DFT results

r2SCAN+rVV10 run on K3Bi3SnTe8 (space group R-3m) finished: mean Bader basin volume (K) = 23.3 Å³, mean Bader basin volume (Bi) = 26.4 Å³, mean Bader basin volume (Sn) = 21.2 Å³, mean Bader basin volume (Te) = 47.8 Å³
r2SCAN+rVV10 run on Sn3F8 (space group P21/c) finished: mean Bader basin volume (Sn) = 17.4 Å³, mean Bader basin volume (F) = 14.1 Å³